Simulation summary

C$_{2}$H$_{3}$N binding to [In(H$_{2}$O)$_{6}$]³⁺ in water (giving [In(C$_{2}$H$_{3}$N)(H$_{2}$O)$_{5}$]³⁺ + H$_{2}$O), ligand, in any protonation state: acetonitrile by ωB97M-V/SMD//B3LYP-D4 with no outer waters (remark: this method missed its lab check; the method's mean absolute error on like measurements is 8.1 log units) -> common logarithm of the equilibrium binding constant at 25 °C -1.4, ΔG°_rxn(25 °C) 8.1 kJ mol⁻¹
aqueous equilibrium [MnF5]²⁻ + F⁻ ⇌ [MnF6]³⁻ by ωB97M-V/SMD//B3LYP-D4 with no outer waters (remark: this method missed its lab check; the method's mean absolute error on like measurements is 8.1 log units) -> common logarithm of the equilibrium binding constant at 25 °C 0.9, ΔG°_rxn(25 °C) -5.4 kJ mol⁻¹
complexation equilibrium [Ce(HO$_{2}$)$_{2}$(H$_{2}$O)$_{5}$]²⁺ + HO$_{2}$⁻ ⇌ [Ce(HO$_{2}$)$_{3}$(H$_{2}$O)$_{4}$]⁺ + H$_{2}$O in water, ligand, in any protonation state: peroxide by LC-ωPBE-D3(BJ)/SMD//B3LYP-D4 with no outer waters (remark: the same calculation in ωB97M-V/SMD missed its lab check; the method's mean absolute error on like measurements is 8.8 log units) -> common logarithm of the equilibrium binding constant at 25 °C 19.0
[GaF$_{5}$(H$_{2}$O)]2- + F- = [GaF$_{6}$]3- + H$_{2}$O (aqueous) by r2SCAN-D4/SMD//B3LYP-D4 with 12 explicit outer waters (remark: the same calculation in ωB97M-V/SMD missed its lab check; the method's mean absolute error on like measurements is 1.9 log units) -> common logarithm of the equilibrium binding constant at 25 °C 0.2
complexation reaction [AgI(H$_{2}$O)] + I⁻ ⇌ [AgI$_{2}$]⁻ + H$_{2}$O in aqueous solution by LC-ωPBE-D3(BJ)/SMD//B3LYP-D4 with no outer waters (remark: the same calculation in ωB97M-V/SMD missed its lab check; the method's mean absolute error on like measurements is 8.8 log units) -> common logarithm of the equilibrium binding constant at 25 °C 10.3
the aqueous equilibrium [Ni(H2O)6]²⁺ + S2O3²⁻ ⇌ [Ni(S2O3)(H2O)5] + H2O, ligand, in any protonation state: thiosulfate by LC-ωPBE-D3(BJ)/SMD//B3LYP-D4 with no outer waters (remark: the same calculation in ωB97M-V/SMD missed its lab check; the method's mean absolute error on like measurements is 8.8 log units) -> common logarithm of the equilibrium binding constant at 25 °C 13.4
the aqueous equilibrium [Cu(H2O)6]²⁺ + C2H3N ⇌ [Cu(C2H3N)(H2O)5]²⁺ + H2O, ligand, in any protonation state: acetonitrile by PBE0-D3(BJ)/SMD//B3LYP-D4 with no outer waters (remark: the same calculation in ωB97M-V/SMD missed its lab check; the method's mean absolute error on like measurements is 8.8 log units) -> common logarithm of the equilibrium binding constant at 25 °C 0.8
the aqueous equilibrium [Pt(H2O)4]²⁺ + C2O4²⁻ ⇌ [Pt(C2O4)(H2O)2] + 2 H2O, ligand, in any protonation state: oxalate by r2SCAN-D4/SMD//B3LYP-D4 with no outer waters (remark: the same calculation in ωB97M-V/SMD missed its lab check; the method's mean absolute error on like measurements is 8.8 log units) -> common logarithm of the equilibrium binding constant at 25 °C 26.6
[Bi(H$_{2}$O)$_{8}$]³⁺(aq) + Cl⁻(aq) ⇌ [BiCl(H$_{2}$O)$_{7}$]²⁺(aq) + H$_{2}$O by PBE0-D3(BJ)/SMD//B3LYP-D4 with 12 explicit outer waters (remark: the same calculation in ωB97M-V/SMD missed its lab check; the method's mean absolute error on like measurements is 2.2 log units) -> common logarithm of the equilibrium binding constant at 25 °C 1.3
complexation equilibrium [Mn(H$_{2}$O)$_{6}$]²⁺ + HO$_{2}$⁻ ⇌ [Mn(HO$_{2}$)(H$_{2}$O)$_{5}$]⁺ + H$_{2}$O in water, ligand, in any protonation state: peroxide by LC-ωPBE-D3(BJ)/SMD//B3LYP-D4 with no outer waters (remark: the same calculation in ωB97M-V/SMD missed its lab check; the method's mean absolute error on like measurements is 8.8 log units) -> common logarithm of the equilibrium binding constant at 25 °C 9.0
formation of [Fe(NH$_{2}$OH)(H$_{2}$O)$_{5}$]²⁺ from [Fe(H$_{2}$O)$_{6}$]²⁺ and NH$_{2}$OH in aqueous solution with release of H$_{2}$O, ligand, in any protonation state: hydroxylamine by r2SCAN-D4/SMD//B3LYP-D4 with no outer waters (remark: the same calculation in ωB97M-V/SMD missed its lab check; the method's mean absolute error on like measurements is 8.8 log units) -> common logarithm of the equilibrium binding constant at 25 °C 2.5
aqueous equilibrium [Ti(H2O)7]⁴⁺ + Cl⁻ ⇌ [TiCl(H2O)5]³⁺ + 2 H2O by ωB97M-V/SMD//B3LYP-D4 with no outer waters (remark: this method missed its lab check; the method's mean absolute error on like measurements is 8.1 log units) -> common logarithm of the equilibrium binding constant at 25 °C 16.1, ΔG°_rxn(25 °C) -91.9 kJ mol⁻¹
reaction [Ni(H$_{2}$O)$_{6}$]²⁺ + C$_{4}$H$_{4}$O$_{6}$²⁻ ⇌ [Ni(C$_{4}$H$_{4}$O$_{6}$)(H$_{2}$O)$_{5}$] + H$_{2}$O in aqueous solution, ligand, in any protonation state: L-tartrate by ωB97M-V/SMD//B3LYP-D4 with 12 explicit outer waters (remark: this method missed its lab check; the method's mean absolute error on like measurements is 1.8 log units) -> common logarithm of the equilibrium binding constant at 25 °C 6.2, ΔG°_rxn(25 °C) -35.2 kJ mol⁻¹
H$_{2}$PO$_{2}$⁻ binding to [Ga(H$_{2}$O)$_{6}$]³⁺ in water (giving [Ga(H$_{2}$PO$_{2}$)(H$_{2}$O)$_{5}$]²⁺ + H$_{2}$O), ligand, in any protonation state: hypophosphite by PBE0-D3(BJ)/SMD//B3LYP-D4 with 12 explicit outer waters (remark: the same calculation in ωB97M-V/SMD missed its lab check; the method's mean absolute error on like measurements is 2.2 log units) -> common logarithm of the equilibrium binding constant at 25 °C 4.2
the aqueous equilibrium [Cd(H2O)7]²⁺ + Cl⁻ ⇌ [CdCl(H2O)5]⁺ + 2 H2O by ωB97M-V/C-PCM//B3LYP-D4 with no outer waters (remark: the same calculation in ωB97M-V/SMD missed its lab check) -> common logarithm of the equilibrium binding constant at 25 °C 9.8
C$_{6}$H$_{5}$N$_{3}$ binding to [Co(H$_{2}$O)$_{6}$]³⁺ in water (giving [Co(C$_{6}$H$_{5}$N$_{3}$)(H$_{2}$O)$_{5}$]³⁺ + H$_{2}$O), ligand, in any protonation state: benzotriazole by LC-ωPBE-D3(BJ)/SMD//B3LYP-D4 with no outer waters (remark: the same calculation in ωB97M-V/SMD missed its lab check; the method's mean absolute error on like measurements is 8.8 log units) -> common logarithm of the equilibrium binding constant at 25 °C 7.5
C$_{2}$H$_{7}$NO binding to [Fe(H$_{2}$O)$_{6}$]³⁺ in water (giving [Fe(C$_{2}$H$_{7}$NO)(H$_{2}$O)$_{5}$]³⁺ + H$_{2}$O), ligand, in any protonation state: ethanolamine by ωB97M-V/SMD//B3LYP-D4 with no outer waters (remark: this method missed its lab check; the method's mean absolute error on like measurements is 8.1 log units) -> common logarithm of the equilibrium binding constant at 25 °C 12.8, ΔG°_rxn(25 °C) -72.8 kJ mol⁻¹
C$_{7}$H$_{5}$O$_{2}$⁻ binding to [Ru(H$_{2}$O)$_{6}$]³⁺ in water (giving [Ru(C$_{7}$H$_{5}$O$_{2}$)(H$_{2}$O)$_{5}$]²⁺ + H$_{2}$O), ligand, in any protonation state: benzoate by r2SCAN-D4/SMD//B3LYP-D4 with no outer waters (remark: the same calculation in ωB97M-V/SMD missed its lab check; the method's mean absolute error on like measurements is 8.8 log units) -> common logarithm of the equilibrium binding constant at 25 °C 17.8
the aqueous equilibrium [Al(H2O)6]³⁺ + C3H2O4²⁻ ⇌ [Al(C3H2O4)(H2O)4]⁺ + 2 H2O, ligand, in any protonation state: malonate by ωB97M-V/SMD//B3LYP-D4 with no outer waters (remark: this method missed its lab check; the method's mean absolute error on like measurements is 8.1 log units) -> common logarithm of the equilibrium binding constant at 25 °C 25.5, ΔG°_rxn(25 °C) -145.7 kJ mol⁻¹
the aqueous equilibrium [Pt(H2O)4]²⁺ + C3H3N2⁻ ⇌ [Pt(C3H4N2)(OH)(H2O)2]⁺ + H2O, ligand, in any protonation state: pyrazole by ωB97M-V/SMD//B3LYP-D4 with no outer waters (remark: this method missed its lab check; the method's mean absolute error on like measurements is 8.1 log units) -> common logarithm of the equilibrium binding constant at 25 °C 33.5, ΔG°_rxn(25 °C) -191.3 kJ mol⁻¹
the aqueous equilibrium [Al(H2O)6]³⁺ + C6H8N3O2⁻ ⇌ [Al(C6H8N3O2)(H2O)3]²⁺ + 3 H2O, ligand, in any protonation state: L-histidinate by PBE0-D3(BJ)/SMD//B3LYP-D4 with 12 explicit outer waters (remark: the same calculation in ωB97M-V/SMD missed its lab check; the method's mean absolute error on like measurements is 2.2 log units) -> common logarithm of the equilibrium binding constant at 25 °C 10.5
complexation reaction [AuCl$_{3}$(H$_{2}$O)] + Cl⁻ ⇌ [AuCl$_{4}$]⁻ + H$_{2}$O in aqueous solution by DLPNO-CCSD(T)/CBS//B3LYP-D4 plus ωB97M-V/SMD solvation with no outer waters (remark: the same calculation in ωB97M-V/SMD missed its lab check; the method's mean absolute error on like measurements is 9.5 log units) -> common logarithm of the equilibrium binding constant at 25 °C 17.6
the aqueous equilibrium [Al(H2O)6]³⁺ + C2H3O3⁻ ⇌ [Al(C2H3O3)(H2O)4]²⁺ + 2 H2O, ligand, in any protonation state: glycolate by ωB97M-V/SMD//B3LYP-D4 with 12 explicit outer waters (remark: this method missed its lab check; the method's mean absolute error on like measurements is 1.8 log units) -> common logarithm of the equilibrium binding constant at 25 °C 5.5, ΔG°_rxn(25 °C) -31.2 kJ mol⁻¹
the aqueous equilibrium [Ga(H2O)6]³⁺ + CO3²⁻ ⇌ [Ga(HCO3)(OH)(H2O)4]⁺ + H2O, ligand, in any protonation state: carbonate by ωB97M-V/SMD//B3LYP-D4 with 12 explicit outer waters plus a DLPNO-CCSD(T) correction found without them (remark: the same calculation in ωB97M-V/SMD missed its lab check; the method's mean absolute error on like measurements is 2.3 log units) -> common logarithm of the equilibrium binding constant at 25 °C 12.9
aqueous binding of C$_{2}$O$_{4}$²⁻ to [Ni(H$_{2}$O)$_{6}$]²⁺ yielding [Ni(C$_{2}$O$_{4}$)(H$_{2}$O)$_{4}$] + 2 H$_{2}$O, ligand, in any protonation state: oxalate by LC-ωPBE-D3(BJ)/SMD//B3LYP-D4 with no outer waters (remark: the same calculation in ωB97M-V/SMD missed its lab check; the method's mean absolute error on like measurements is 8.8 log units) -> common logarithm of the equilibrium binding constant at 25 °C 15.8
[In(H$_{2}$O)$_{6}$]³⁺(aq) + S$_{2}$O$_{3}$²⁻(aq) ⇌ [In(S$_{2}$O$_{3}$)(H$_{2}$O)$_{5}$]⁺(aq) + H$_{2}$O, ligand, in any protonation state: thiosulfate by DLPNO-CCSD(T)/CBS//B3LYP-D4 plus ωB97M-V/SMD solvation with no outer waters (remark: the same calculation in ωB97M-V/SMD missed its lab check; the method's mean absolute error on like measurements is 9.5 log units) -> common logarithm of the equilibrium binding constant at 25 °C 19.8
[LaF$_{2}$(H$_{2}$O)$_{6}$]⁺(aq) + F⁻(aq) ⇌ [LaF$_{3}$(H$_{2}$O)$_{5}$](aq) + H$_{2}$O by LC-ωPBE-D3(BJ)/SMD//B3LYP-D4 with no outer waters (remark: the same calculation in ωB97M-V/SMD missed its lab check; the method's mean absolute error on like measurements is 8.8 log units) -> common logarithm of the equilibrium binding constant at 25 °C 8.6
[AuBr$_{2}$(H$_{2}$O)$_{2}$]⁺(aq) + Br⁻(aq) ⇌ [AuBr$_{3}$(H$_{2}$O)](aq) + H$_{2}$O by r2SCAN-D4/SMD//B3LYP-D4 with 12 explicit outer waters (remark: the same calculation in ωB97M-V/SMD missed its lab check; the method's mean absolute error on like measurements is 1.9 log units) -> common logarithm of the equilibrium binding constant at 25 °C 4.4
C$_{2}$F$_{3}$O$_{2}$⁻ binding to [Ru(H$_{2}$O)$_{6}$]³⁺ in water (giving [Ru(C$_{2}$F$_{3}$O$_{2}$)(H$_{2}$O)$_{5}$]²⁺ + H$_{2}$O), ligand, in any protonation state: trifluoroacetate by r2SCAN-D4/SMD//B3LYP-D4 with no outer waters (remark: the same calculation in ωB97M-V/SMD missed its lab check; the method's mean absolute error on like measurements is 8.8 log units) -> common logarithm of the equilibrium binding constant at 25 °C 9.9
the aqueous equilibrium [In(H2O)6]³⁺ + C2H3N3 ⇌ [In(C2H3N3)(H2O)5]³⁺ + H2O, ligand, in any protonation state: 1,2,3-triazole by ωB97M-V/SMD//B3LYP-D4 with 12 explicit outer waters (remark: this method missed its lab check; the method's mean absolute error on like measurements is 1.8 log units) -> common logarithm of the equilibrium binding constant at 25 °C 2.9, ΔG°_rxn(25 °C) -16.8 kJ mol⁻¹
C$_{2}$H$_{2}$N$_{3}$⁻ binding to [Ga(H$_{2}$O)$_{6}$]³⁺ in water (giving [Ga(C$_{2}$H$_{3}$N$_{3}$)(OH)(H$_{2}$O)$_{4}$]²⁺ + H$_{2}$O), ligand, in any protonation state: 1,2,4-triazole by ωB97M-V/C-PCM//B3LYP-D4 with no outer waters (remark: the same calculation in ωB97M-V/SMD missed its lab check) -> common logarithm of the equilibrium binding constant at 25 °C 29.3
C$_{2}$H$_{3}$O$_{2}$⁻ binding to [Co(H$_{2}$O)$_{6}$]³⁺ in water (giving [Co(C$_{2}$H$_{3}$O$_{2}$)(H$_{2}$O)$_{5}$]²⁺ + H$_{2}$O), ligand, in any protonation state: acetate by PBE0-D3(BJ)/SMD//B3LYP-D4 with 12 explicit outer waters (remark: the same calculation in ωB97M-V/SMD missed its lab check; the method's mean absolute error on like measurements is 2.2 log units) -> common logarithm of the equilibrium binding constant at 25 °C 5.3